With r2SCAN, we obtain for the (0001) surface of Sc2Fe3Si [P63/mmc] (ending in half a plane of Si over Sc) a work function φ of 3.40 eV.
With r2SCAN+rVV10, we obtain for the (100) facet of anti-Th3P4-type Bi<sub>3</sub>Tb<sub>4</sub> (terminated by a half layer of Bi, with 2 Tb beneath) an E<sub>surf</sub> of 1.05 J/m^2.
With r2SCAN, we obtain for the (100) facet of L12-ordered Pt<sub>3</sub>Co (terminated by 2 Pt, with CoPt beneath) a work function φ of 5.36 eV.
Calculations on the (010) facet of CuYS<sub>2</sub> [P2<sub>1</sub>2<sub>1</sub>2<sub>1</sub>] (S-terminated, with S beneath, from the bulk band edges) with HSE06 yield an ionisation energy of 6.45 eV.
Calculations on Li<sub>Zn</sub> in wurtzite zinc telluride (at the chemical potential limit most favorable to the defect) with r2SCAN+rVV10 with HSE06 band edges yield a formation energy at the VBM for charge state 0 of 0.83 eV and a formation energy at the VBM for charge state -1 of 0.92 eV.
Calculations on Li<sub>Sr</sub> in Sr<sub>2</sub>NO<sub>6</sub>H<sub>3</sub> [P-62m] (atomic chemical potentials pinned by the products of host decomposition) with r2SCAN with HSE06 band edges (remark: further charges may be stable) yield a formation energy ΔE<sub>f</sub> with the Fermi level at the center of the bandgap of 2.01 eV.
Calculations on calcium metaborate tetrahydrate [P-1] with HSE06 yield a theoretical band gap of the monolayer of 6.13 eV.
Calculations on the (10-2) facet of Ti<sub>3</sub>HfO<sub>8</sub> [P-1] (HfTiO<sub>6</sub>-terminated, with 2 Ti beneath) with r2SCAN yield a perpendicular relaxation of the outermost titanium atoms away from the slab's central plane of -0.20 Å and a perpendicular relaxation of the outermost hafnium atoms away from the slab's central plane of -0.11 Å.